Computed values

BaIrAl2In2 [Pmc2_1] by LDA (remark: doubtful: it includes the strain energy of another functional's geometry) => E_mix (ref. BaIrIn4 and BaIrAl4, both Pmma) 62.34 meV/atom